Calculated properties

crystal	space group	functional	result
MnGaSn	I4/mmm, no. 139	r2SCAN	mean Bader charge on manganese atoms 0.37 e; mean Bader charge on gallium atoms -0.23 e; mean Bader charge on tin atoms -0.14 e
Ni5As	Cmmm, no. 65	r2SCAN	mean Bader charge on nickel atoms 0.04 e; mean Bader charge on arsenic atoms -0.18 e
Na3LiWO5	P-1, no. 2	r2SCAN shifted to the HSE06 gap	direct optical absorption onset E_onset at 1 μm⁻¹ 5.12 eV; calculated onset energy in excess of the band gap E_g 0.07 eV; direct optical absorption onset E_onset at 10 μm⁻¹ 5.43 eV; α_dir(589 nm) 0.00 per μm; ideal PCE at 0.5 μm absorber thickness (direct transitions only) 0.0 %
CaRu2Sb2	I4/mmm, no. 139	r2SCAN	orbital-resolved DOS at E_F for Ca 3d (eV⁻¹ per Ca atom) 0.18; orbital-resolved DOS at E_F for Ru 4d (eV⁻¹ per Ru atom) 0.44; orbital-resolved DOS at E_F for Sb 5s (eV⁻¹ per Sb atom) 0.032; orbital-resolved DOS at E_F for Sb 5p (eV⁻¹ per Sb atom) 0.15
Mg2Ir5GaSi2	P4/mbm	r2SCAN	ω_p 4.19 eV; RMS Fermi velocity 5.98 ×10⁵ m/s; product of electrical resistivity ρ and carrier mean free path λ 17.7 ×10⁻¹⁶ Ω m²; smallest intraband plasma frequency 2.76 eV; maximum plasma frequency 6.12 eV; product of resistivity and electron mean free path along the most favourable axis 8.41 ×10⁻¹⁶ Ω m²
MgW2Rh9	P4/mmm, no. 123	r2SCAN	principal EFG component V_zz at the Mg site 0.54 ×10²¹ V/m²; electric field gradient asymmetry η at the magnesium nucleus 0.00; magnitude of C_Q(Mg) 2.61 MHz; Mg NQR frequency ν_NQR (highest line) 0.783 MHz; principal EFG component V_zz at the W site 0.47 ×10²¹ V/m²; electric field gradient asymmetry η at the tungsten nucleus 0.00
Mg3Rh2Ga	Fd-3m, no. 227	r2SCAN	ω_p 2.97 eV; RMS Fermi velocity 4.08 ×10⁵ m/s; product of electrical resistivity ρ and carrier mean free path λ 25.0 ×10⁻¹⁶ Ω m²
Y2RhIrB2N2	P-4m2, no. 115	r2SCAN	ω_p 3.14 eV; RMS Fermi velocity 5.63 ×10⁵ m/s; product of electrical resistivity ρ and carrier mean free path λ 30.5 ×10⁻¹⁶ Ω m²; smallest intraband plasma frequency 3.05 eV; maximum plasma frequency 3.18 eV; product of resistivity and electron mean free path along the most favourable axis 27.7 ×10⁻¹⁶ Ω m²
Y8SiTe4S3	R-3m, no. 166	r2SCAN+rVV10	11 component of the elastic stiffness tensor in Voigt notation 138 GPa; 12 component of the elastic stiffness tensor in Voigt notation 37.0 GPa; 13 component of the elastic stiffness tensor in Voigt notation 54.0 GPa; 33 component of the elastic stiffness tensor in Voigt notation 129 GPa; 44 component of the elastic stiffness tensor in Voigt notation 62.8 GPa; 14 component of the elastic stiffness tensor in Voigt notation -23.7 GPa
Mg3Ta2Al18	Fd-3m, no. 227	r2SCAN	Re(ε) at 633 nm -9.7; imaginary permittivity ε″ at 633 nm 38
AgPSe4	C2/c, no. 15	r2SCAN+rVV10	effective electron mass at 17° to the a direction 0.64 m_0; electron effective mass m_e* along the b direction 1.4 m_0; electron effective mass m_e* at 17° from the (001) normal 3.9 m_0
Pt2VGe	Pmma, no. 51	r2SCAN	D(E_F) with spin-orbit interaction 0.54 per eV per atom